{"formula": "NbAuZnGa intermetallic", "sg": "Pmmm", "case": "197Au Mössbauer spectrum", "xc": "DFT-r2SCAN", "quadrupole splitting ΔEQ of Au [mm/s]": 3.00, "EFG tensor eigenvalue Vzz for Au [×10²¹ V/m²]": 28.2, "asymmetry parameter η of the Au EFG tensor": 0.17}
{"formula": "La4AuSn intermetallic", "sg": "P21/m", "case": "119Sn Mössbauer spectrum", "xc": "DFT-r2SCAN", "quadrupole splitting ΔEQ of Sn [mm/s]": -0.22, "EFG tensor eigenvalue Vzz for Sn [×10²¹ V/m²]": 2.65, "asymmetry parameter η of the Sn EFG tensor": 0.38}
{"formula": "terbium iridium boride TbIr4B4", "sg": "P42/n", "case": "193Ir Mössbauer spectrum", "xc": "DFT-r2SCAN", "quadrupole splitting ΔEQ of Ir [mm/s]": 2.00, "EFG tensor eigenvalue Vzz for Ir [×10²¹ V/m²]": 11.7, "asymmetry parameter η of the Ir EFG tensor": 0.85}
{"formula": "ZrPd14Au intermetallic", "sg": "P4/mmm", "case": "197Au Mössbauer spectrum", "xc": "DFT-r2SCAN", "quadrupole splitting ΔEQ of Au [mm/s]": 0.27, "EFG tensor eigenvalue Vzz for Au [×10²¹ V/m²]": 2.53, "asymmetry parameter η of the Au EFG tensor": 0.00}
{"formula": "strontium iridium gallium boride Sr2Ir2Ga2B", "sg": "C2/m", "case": "193Ir Mössbauer spectrum", "xc": "DFT-r2SCAN", "quadrupole splitting ΔEQ of Ir [mm/s]": 1.44, "EFG tensor eigenvalue Vzz for Ir [×10²¹ V/m²]": 9.10, "asymmetry parameter η of the Ir EFG tensor": 0.38}
{"formula": "yttrium iridium germanide YIrGe", "sg": "P-62m", "case": "193Ir Mössbauer spectrum", "xc": "DFT-r2SCAN", "quadrupole splitting ΔEQ of Ir [mm/s]": 1.81, "EFG tensor eigenvalue Vzz for Ir [×10²¹ V/m²]": 11.7, "asymmetry parameter η of the Ir EFG tensor": 0.11}
{"formula": "Ni2AuIn intermetallic", "sg": "P4/mmm", "case": "197Au Mössbauer spectrum", "xc": "DFT-r2SCAN", "quadrupole splitting ΔEQ of Au [mm/s]": -1.20, "EFG tensor eigenvalue Vzz for Au [×10²¹ V/m²]": -11.3, "asymmetry parameter η of the Au EFG tensor": 0.00}
{"formula": "Ru2AuGa3 intermetallic", "sg": "P4/mmm", "case": "197Au Mössbauer spectrum", "xc": "DFT-r2SCAN", "quadrupole splitting ΔEQ of Au [mm/s]": -2.21, "EFG tensor eigenvalue Vzz for Au [×10²¹ V/m²]": -20.8, "asymmetry parameter η of the Au EFG tensor": 0.00}
{"formula": "ScIrAl intermetallic", "sg": "Pnma", "case": "193Ir Mössbauer spectrum", "xc": "DFT-r2SCAN", "quadrupole splitting ΔEQ of Ir [mm/s]": 3.46, "EFG tensor eigenvalue Vzz for Ir [×10²¹ V/m²]": 22.1, "asymmetry parameter η of the Ir EFG tensor": 0.28}
{"formula": "calcium nickel iridium boride Ca3Ni6IrB2", "sg": "R-3m", "case": "193Ir Mössbauer spectrum", "xc": "DFT-r2SCAN", "quadrupole splitting ΔEQ of Ir [mm/s]": -5.65, "EFG tensor eigenvalue Vzz for Ir [×10²¹ V/m²]": -36.6, "asymmetry parameter η of the Ir EFG tensor": 0.00}
{"formula": "NiIrGa2 intermetallic", "sg": "P4/mmm", "case": "193Ir Mössbauer spectrum", "xc": "DFT-r2SCAN", "quadrupole splitting ΔEQ of Ir [mm/s]": 0.60, "EFG tensor eigenvalue Vzz for Ir [×10²¹ V/m²]": 3.88, "asymmetry parameter η of the Ir EFG tensor": 0.00}
{"formula": "gold chromium selenide AuCrSe2", "sg": "R-3m", "case": "197Au Mössbauer spectrum", "xc": "DFT-r2SCAN", "quadrupole splitting ΔEQ of Au [mm/s]": -4.41, "EFG tensor eigenvalue Vzz for Au [×10²¹ V/m²]": -41.6, "asymmetry parameter η of the Au EFG tensor": 0.00}
{"formula": "Cu8AuZn4 intermetallic", "sg": "Pmm2", "case": "197Au Mössbauer spectrum", "xc": "DFT-r2SCAN", "quadrupole splitting ΔEQ of Au [mm/s]": 2.30, "EFG tensor eigenvalue Vzz for Au [×10²¹ V/m²]": 21.7, "asymmetry parameter η of the Au EFG tensor": 0.02}
{"formula": "HfIr2Au intermetallic", "sg": "P4/mmm", "case": "197Au Mössbauer spectrum", "xc": "DFT-r2SCAN", "quadrupole splitting ΔEQ of Au [mm/s]": -0.38, "EFG tensor eigenvalue Vzz for Au [×10²¹ V/m²]": -3.59, "asymmetry parameter η of the Au EFG tensor": 0.00}
{"formula": "calcium lanthanum iridium oxide Ca2LaIrO6", "sg": "P21/c", "case": "193Ir Mössbauer spectrum", "xc": "DFT-r2SCAN", "quadrupole splitting ΔEQ of Ir [mm/s]": 3.99, "EFG tensor eigenvalue Vzz for Ir [×10²¹ V/m²]": 25.8, "asymmetry parameter η of the Ir EFG tensor": 0.16}
{"formula": "IrPdPt2 intermetallic", "sg": "P4/mmm", "case": "193Ir Mössbauer spectrum", "xc": "DFT-r2SCAN", "quadrupole splitting ΔEQ of Ir [mm/s]": 0.15, "EFG tensor eigenvalue Vzz for Ir [×10²¹ V/m²]": 0.95, "asymmetry parameter η of the Ir EFG tensor": 0.00}
{"formula": "CaLaIr2Al", "sg": "Imm2", "case": "193Ir Mössbauer spectrum", "xc": "DFT-r2SCAN", "quadrupole splitting ΔEQ of Ir [mm/s]": -6.29, "EFG tensor eigenvalue Vzz for Ir [×10²¹ V/m²]": -38.9, "asymmetry parameter η of the Ir EFG tensor": 0.56}
{"formula": "Y2IrGa3 intermetallic", "sg": "Cm", "case": "193Ir Mössbauer spectrum", "xc": "DFT-r2SCAN", "quadrupole splitting ΔEQ of Ir [mm/s]": 1.38, "EFG tensor eigenvalue Vzz for Ir [×10²¹ V/m²]": 8.63, "asymmetry parameter η of the Ir EFG tensor": 0.48}
{"formula": "Sr2Rh3IrGa4", "sg": "P-4m2", "case": "193Ir Mössbauer spectrum", "xc": "DFT-r2SCAN", "quadrupole splitting ΔEQ of Ir [mm/s]": 3.92, "EFG tensor eigenvalue Vzz for Ir [×10²¹ V/m²]": 25.4, "asymmetry parameter η of the Ir EFG tensor": 0.00}
{"formula": "zinc gold fluoride ZnAu2F8", "sg": "C2/m", "case": "197Au Mössbauer spectrum", "xc": "r2SCAN+rVV10", "quadrupole splitting ΔEQ of Au [mm/s]": -3.30, "EFG tensor eigenvalue Vzz for Au [×10²¹ V/m²]": -31.1, "asymmetry parameter η of the Au EFG tensor": 0.04}
{"formula": "YNi2Ir3 intermetallic", "sg": "P6/mmm", "case": "193Ir Mössbauer spectrum", "xc": "DFT-r2SCAN", "quadrupole splitting ΔEQ of Ir [mm/s]": -2.88, "EFG tensor eigenvalue Vzz for Ir [×10²¹ V/m²]": -18.6, "asymmetry parameter η of the Ir EFG tensor": 0.13}
{"formula": "manganese iridium phosphide MnIrP", "sg": "Pnma", "case": "193Ir Mössbauer spectrum", "xc": "DFT-r2SCAN", "quadrupole splitting ΔEQ of Ir [mm/s]": -1.30, "EFG tensor eigenvalue Vzz for Ir [×10²¹ V/m²]": -8.43, "asymmetry parameter η of the Ir EFG tensor": 0.14}
{"formula": "Mg2IrAl3", "sg": "R-3m", "case": "193Ir Mössbauer spectrum", "xc": "DFT-r2SCAN", "quadrupole splitting ΔEQ of Ir [mm/s]": -0.93, "EFG tensor eigenvalue Vzz for Ir [×10²¹ V/m²]": -6.01, "asymmetry parameter η of the Ir EFG tensor": 0.00}
{"formula": "iridium palladium boride IrPdB", "sg": "P21/m", "case": "193Ir Mössbauer spectrum", "xc": "DFT-r2SCAN", "quadrupole splitting ΔEQ of Ir [mm/s]": -3.95, "EFG tensor eigenvalue Vzz for Ir [×10²¹ V/m²]": -25.1, "asymmetry parameter η of the Ir EFG tensor": 0.35}
{"formula": "yttrium iron iridium silicide Y4Fe3IrSi4", "sg": "P-4m2", "case": "193Ir Mössbauer spectrum", "xc": "DFT-r2SCAN", "quadrupole splitting ΔEQ of Ir [mm/s]": 1.66, "EFG tensor eigenvalue Vzz for Ir [×10²¹ V/m²]": 10.5, "asymmetry parameter η of the Ir EFG tensor": 0.35}
{"formula": "Rh14IrZn intermetallic", "sg": "Amm2", "case": "193Ir Mössbauer spectrum", "xc": "DFT-r2SCAN", "quadrupole splitting ΔEQ of Ir [mm/s]": -0.83, "EFG tensor eigenvalue Vzz for Ir [×10²¹ V/m²]": -5.33, "asymmetry parameter η of the Ir EFG tensor": 0.23}
{"formula": "Pd4Au4Sn intermetallic", "sg": "I4/mmm", "case": "197Au Mössbauer spectrum", "xc": "DFT-r2SCAN", "quadrupole splitting ΔEQ of Au [mm/s]": -0.98, "EFG tensor eigenvalue Vzz for Au [×10²¹ V/m²]": -8.76, "asymmetry parameter η of the Au EFG tensor": 0.57}
{"formula": "Zr3Ir2AuZn3", "sg": "P-62m", "case": "197Au Mössbauer spectrum", "xc": "DFT-r2SCAN", "quadrupole splitting ΔEQ of Au [mm/s]": 2.54, "EFG tensor eigenvalue Vzz for Au [×10²¹ V/m²]": 24.0, "asymmetry parameter η of the Au EFG tensor": 0.00}
{"formula": "silver palladium iridium oxide AgPdIrO4", "sg": "Imma", "case": "193Ir Mössbauer spectrum", "xc": "DFT-r2SCAN", "quadrupole splitting ΔEQ of Ir [mm/s]": 4.54, "EFG tensor eigenvalue Vzz for Ir [×10²¹ V/m²]": 26.7, "asymmetry parameter η of the Ir EFG tensor": 0.80}
{"formula": "ZrPd3Au3 intermetallic", "sg": "P63/m", "case": "197Au Mössbauer spectrum", "xc": "DFT-r2SCAN", "quadrupole splitting ΔEQ of Au [mm/s]": -1.00, "EFG tensor eigenvalue Vzz for Au [×10²¹ V/m²]": -9.16, "asymmetry parameter η of the Au EFG tensor": 0.40}
{"formula": "Co2Pd9Au", "sg": "P4/mmm", "case": "197Au Mössbauer spectrum", "xc": "DFT-r2SCAN", "quadrupole splitting ΔEQ of Au [mm/s]": 0.23, "EFG tensor eigenvalue Vzz for Au [×10²¹ V/m²]": 2.21, "asymmetry parameter η of the Au EFG tensor": 0.00}
{"formula": "barium gold oxide Ba5AuO", "sg": "C2/c", "case": "197Au Mössbauer spectrum", "xc": "DFT-r2SCAN", "quadrupole splitting ΔEQ of Au [mm/s]": 1.75, "EFG tensor eigenvalue Vzz for Au [×10²¹ V/m²]": 14.7, "asymmetry parameter η of the Au EFG tensor": 0.89}